{"formula": "GeO8Si2Sn", "sg": "C2, monoclinic", "xc": "TPSS", "remark": "doubtful: it includes the strain energy of another functional's geometry", "enthalpy of formation [eV atom⁻¹]": -2.18}
{"formula": "demicheleite-(Br) (BiBrS)", "case": "Te_Br, with 25% tellurium", "xc": "PBE+D3(BJ)", "lattice parameter a [angstrom]": 8.271, "lattice constant b [angstrom]": 4.024, "c-axis length [angstrom]": 9.717, "⟨dNN⟩ (dopant site, 2-fold coordination) [angstrom]": 3.159, "volumetric strain based on volume per atom [%]": 0.621}
{"formula": "AgGeLa3S7", "sg": "P63, hexagonal", "xc": "GGA-PBEsol", "enthalpy of formation [eV atom⁻¹]": -1.58}
{"formula": "FePS3", "case": "2D sheet", "xc": "RPBE", "work function [eV]": 4.91}
{"formula": "(010) Cl3KNa2 surface", "sg": "Immm, orthorhombic", "case": "film thickness 11.8 Å", "xc": "HSE06", "valence band maximum below the vacuum level [eV]": 7.40}
{"formula": "(0001) C40 Si2V surface", "case": "film thickness 8.4 Å", "xc": "LDA", "remark": "doubtful", "work function [eV]": 4.57, "measured": "Si2V (P6222): work function 3.2 eV (298 K)"}
{"formula": "F4MgN4Sc4Zn", "sg": "F-43m, cubic", "xc": "GGA-PBE", "volume per atom [Å3/atom]": 13.3}
{"formula": "S5Ta2", "sg": "C2/m, monoclinic", "xc": "PBE+D3(BJ)", "average interlayer distance d [angstrom]": 5.427}
{"formula": "Pb2SSe2Sn", "sg": "P3m1, trigonal", "xc": "GGA-PBE", "enthalpy of formation [eV atom⁻¹]": -0.51}
{"formula": "4H-S2Sn", "case": "2D sheet, 3-layer stack", "xc": "PBEsol+D3", "electron effective mass [m₀]": 0.34}
{"formula": "(110) SnTe4W surface", "sg": "Imma, orthorhombic", "case": "film thickness 8.4 Å", "xc": "r²SCAN", "surface energy γ [J/m²]": 0.12}
{"formula": "Pb3S2Se", "sg": "P-3m1", "case": "(10-10) surface, 3.7 Å film", "xc": "HSE03", "calculated energy band gap [eV]": 1.16}